Computed values

- amorphous SiO2 with a surface OH density of 4.1 nm⁻², band of the N-C stretch of CH2 bonded to C and N (mixed with the N-C stretch of CH3 bonded to N; one mode per cell) at the reacting site after the step (O)2Hf(NEtMe)2* + H2O → (O)2Hf(NEtMe)(OH)* + HNEtMe (earlier: Hf(NEtMe)4 binds at O-H and loses NEtMe as HNEtMe, then the grafted group loses NEtMe as HNEtMe to another O-H), 1.5 nm² supercell: rev-vdW-DF2 (remark: one small patch, and a learned potential made the glass; the product may have lower forms) avg. bond length (stretching bonds) 1.470 Å
- hydroxylated monoclinic HfO2 (-111) facet with 2.3 terminal OH and 2.3 μ-OH groups per nm², C atom (in C8H20N2OTa; bonded to 3 H and C; C-C 1.52 Å; one of 2 alike) of the adsorbed product of the step O-Ta(NtBu)(NEt2)2* + H2O → O-Ta(NtBu)(NEt2)(OH)* + HNEt2 (earlier: Ta(NtBu)(NEt2)3 binds at O-H and loses NEt2 as HNEt2), adsorbed at an areal density of 0.76/nm²: r²SCAN ΔSCF on r²SCAN+rVV10 geometries (remark: its lab check passed, but had no case like this; the product may have lower forms) C 1s core ionization energy (relative to the vacuum level of the surface with no adsorbate, calibrated using one experimental peak) 290.22 eV